{"compound": "CdHgZnS3", "space_group": "P3m1", "method": "vdW-DF-cx", "m_h* (harmonic average over directions) [m₀]": 0.187}
{"compound": "ZrRhPdAu", "space_group": "No. 47", "system": "-0.8% uniaxial strain along [010]", "method": "DFT (PBEsol)", "DOS within ~0.2 eV of E_F [states/eV per atom]": 0.179, "mean carrier speed at the Fermi energy [10⁵ m/s]": 3.780, "elastic strain energy [meV/atom]": 0.587, "longitudinal stress in uniaxial tension (+) or compression (−) [GPa]": -1.515}
{"compound": "Na3CrH6", "space_group": "No. 148", "method": "PET-OMat-S (machine-learned potential)", "remark": "doubtful: the cell is unstable against strain in DFT", "C11 [GPa]": 54.26, "C12 [GPa]": 27.78, "C13 [GPa]": 16.71, "C33 [GPa]": 61.22, "C44 [GPa]": 2.17}
{"compound": "Cs2RbKH4", "space_group": "No. 65", "method": "DFT (PBEsol)", "average volume per atom [Å3/atom]": 27.8}
{"compound": "HgIn4As4Se", "space_group": "No. 160", "method": "PET-MAD-S 1.6 (machine-learned potential)", "Voigt–Reuss–Hill shear modulus [GPa]": 21.20, "E_Hill [GPa]": 56.21, "C11 [GPa]": 86.51, "C12 [GPa]": 37.98, "C13 [GPa]": 34.69, "C33 [GPa]": 95.90}
{"compound": "Sr2PtSe", "space_group": "P4/mmm", "method": "DFT (PBEsol)", "average volume per atom [Å3/atom]": 28.7}
{"compound": "CsH2I", "space_group": "No. 59", "method": "DFT (PBEsol)", "frequency of the lowest Γ-point optical mode (negative values denote imaginary frequencies) [cm⁻¹]": -157.0, "average ε_∞": 2.946, "long-wavelength refractive index n_∞ averaged over polarisation directions": 1.716}
{"compound": "Sc3RhIn3Si2", "space_group": "No. 189", "method": "DFT-LDA", "remark": "doubtful", "DOS within ~0.2 eV of E_F [states/eV per atom]": 0.334}
{"compound": "BaCu", "space_group": "No. 166", "method": "hybrid DFT (HSE06)", "remark": "doubtful: it includes the strain energy of another functional's geometry", "enthalpy of formation [eV per atom]": -0.07}
{"compound": "ordered Ga0.2Al0.8N", "space_group": "No. 87", "method": "DFT (r2SCAN)", "average electron effective mass [m₀]": 0.47}
{"compound": "Zr2PtSi2", "space_group": "No. 71", "method": "DFT (PBEsol)", "bulk elastic modulus [GPa]": 178}
{"compound": "alpha-Ge3N4", "system": "-1.2% uniaxial strain along [11-20]", "method": "DFT (r2SCAN)", "average Poisson strain [%]": 0.326}
{"compound": "NaLiV2S4", "space_group": "P-3m1", "method": "DFT (PBEsol)", "Debye temperature Θ_D from the average sound velocity [K]": 538.9}
{"compound": "ordered Al0.5In0.5Sc", "space_group": "No. 123", "method": "BEEF-vdW", "remark": "doubtful: differences from other cells or methods may come from unequal k-meshes, smearings or other settings; without LO-TO splitting", "highest optical phonon frequency at Γ [cm⁻¹]": 267}
{"compound": "AgSnBr3", "space_group": "No. 1", "system": "on the lattice of AgSnCl3", "method": "hybrid DFT (HSE06)", "computed bandgap energy [eV]": 2.89}
{"compound": "WMoRh2", "space_group": "Pmmm", "method": "vdW-DF2", "DOS within ~0.2 eV of E_F [states/eV per atom]": 0.606, "polarization-averaged intraband plasma energy [eV]": 6.462, "⟨ρλ⟩ (orientational average) [10⁻¹⁶ Ω m²]": 7.994}
{"compound": "Al2Sn2Se3S", "space_group": "Fmm2", "method": "AM05", "average volume per atom [Å3/atom]": 25.2}
{"compound": "Zn3SnSe4", "space_group": "No. 121", "method": "SCAN0", "computed E_g (direct) [eV]": 2.854}
{"compound": "CsRbGeBrCl3", "space_group": "No. 44", "method": "DFT (PBEsol)", "remark": "doubtful", "average ε_∞": 4.806, "long-wavelength refractive index n_∞ averaged over polarisation directions": 2.192}
{"compound": "HgSiN2", "space_group": "No. 122", "system": "on the lattice of CdSiN2", "method": "LAK", "computed E_g (direct) [eV]": 1.922}
{"compound": "ordered TaAs0.4P0.6", "space_group": "No. 187", "method": "PET-OMat-S (machine-learned potential)", "frequency of the lowest Γ-point optical mode (negative values denote imaginary frequencies) [cm⁻¹]": 76.80}
{"compound": "HfSc2Cu3Al6", "space_group": "No. 12", "method": "optPBE-vdW", "average volume per atom [Å3/atom]": 16.5}
{"compound": "Mg2CdZnTe4", "space_group": "Cm", "system": "-1.5% uniaxial strain along [010]", "method": "DFT (r2SCAN)", "distance from Te to its farthest first-shell neighbor [Å]": 2.834, "average Poisson strain [%]": 0.463}
{"compound": "Pt5In", "space_group": "No. 189", "system": "-0.8% biaxial strain in the (0001) plane", "method": "DFT (r2SCAN)", "relative change in the (0001) interplanar spacing [%]": 0.989}
{"compound": "La2Pd2PSbO2", "space_group": "No. 99", "system": "on the lattice of La2Pd2PAsO2", "method": "SevenNet-0 (machine-learned potential)", "remark": "doubtful: it relaxed to a cell whose proportions differ from the given one's by over 8%; without LO-TO splitting", "highest optical phonon frequency at Γ [cm⁻¹]": 427}
{"compound": "NaCuHgSnS4", "space_group": "No. 82", "system": "on the lattice of AgCuHgSnS4", "method": "DFT (PBEsol)", "remark": "without LO-TO splitting", "highest optical phonon frequency at Γ [cm⁻¹]": 355}
{"compound": "ScIr2Al3", "space_group": "No. 191", "system": "on the lattice of YIr2Al3", "method": "hybrid DFT (HSE06)", "DOS within ~0.2 eV of E_F [states/eV per atom]": 0.475}
{"compound": "ordered Sn0.75Ge0.25O2", "space_group": "No. 71", "method": "r2SCAN+D3(BJ)", "average ε_∞": 4.148, "long-wavelength refractive index n_∞ averaged over polarisation directions": 2.037}
{"compound": "Hf2CoN", "space_group": "No. 63", "method": "optB86b-vdW", "remark": "doubtful: it includes the strain energy of another functional's geometry", "enthalpy of formation [eV per atom]": -1.08}
{"compound": "HgPbS2", "space_group": "No. 115", "system": "at 0.5 GPa", "method": "PBE0+SOC", "computed E_g (direct) [eV]": 2.193}
{"compound": "In2Ga2P3Bi", "space_group": "Cmm2", "method": "DFT (PBEsol)", "enthalpy of formation [eV per atom]": -0.11}
{"compound": "K2AuCuSe2", "space_group": "C2/m", "method": "DFT (r2SCAN)", "enthalpy of formation [eV per atom]": -0.83}